reaction TiCl4(g) + Si2Cl6(g) → Ti(SiCl3)Cl3(g) + SiCl4(g) by PBE0-D3(BJ)//ωB97X-D3(BJ) (remark: not checked against measurements) => enthalpy change from reactants to products at 298 K 68.0 kJ mol⁻¹